| Crystal | Case | Theory | Remark | ¹⁷O C_Q [MHz] |
|---|---|---|---|---|
| non-crystalline In–Ga–Zn oxide with [In]:[Ga]:[Zn] = 1:4:1 | O atom (bonded to 1 In and 2 Ga; 2.89 Å from the defect) at an O vacancy holding two H (charge +2; as one H on metal and a hydroxyl; the missing O was bonded to 1 In, 1 Ga and 1 Zn; nearest metals Ga at 2.0 Å, In at 2.2 Å, Zn at 2.2 Å, Ga at 3.2 Å and Ga at 3.8 Å) | HSE06 on r²SCAN geometries | such values missed their lab check; a learned potential made the glass | 4.33 |